Simulation summary

| Formula | Case | Theory | Remark | Solution energy (taking up hexagonal La2O3 and HF and giving off rutile TiO2 and H2O) [eV per La] | Change on doping in the vacuum-level step (face near the dopants minus far face) [eV] |
|---|---|---|---|---|---|
| a free-standing (101) film of 6 cation layers cut from anatase (I41/amd) TiO2 | 2×1 cell, bare, doped with 1 La for Ti and 1 F for O per 39 Å² cell, dopants in the second cation layer | r2SCAN+rVV10 | not checked against measurements | 0.698 | -0.65 |